pristine (111) facet of Cu, ordered monolayer of the thiol C4H10S (R-SH → RS* + ½ H2, R = butyl) | rev-vdW-DF2 (remark: this kind of calculation missed its lab check; without the metal adatoms that real thiolates bind) | surface coverage that minimizes the energy per molecule (out of 3.64, 4.55 and 5.21) 3.64 molecules/nm²
clean Cu2O(111), ordered monolayer of the carboxylic acid C3H6O2 (R-COOH → RCOO* + H*, R = ethyl, H* on a surface anion) | r2SCAN+rVV10 on rev-vdW-DF2 geometries (remark: this kind of calculation missed its lab check; a non-stoichiometric surface may be more stable; at one density or more, not every molecule is bonded to the surface; at one density or more, protons moved, so the layer isn't quite the equation's product; at one density or more, includes a rearrangement of the surface) | optimal packing density in terms of energy per molecule, comparing 3.23 and 4.84 3.23 molecules/nm²